First-principles data

bare CoSi2(111), ending in a Si-Co-Si trilayer, ordered monolayer of the thiol C8H18S (R-SH → RS* + ½ H2, R = octyl), molecular coverage 4.1 nm⁻², 2 per periodic cell
functional: rev-vdW-DF2
number of gauche bonds in the tails: 0 per cell
mean number of bonds to the surface: 2 per molecule
mean bond length from the molecule's S to the surface's Si: 2.22 Å
mean bond length from the molecule's S to the surface's Co: 2.33 Å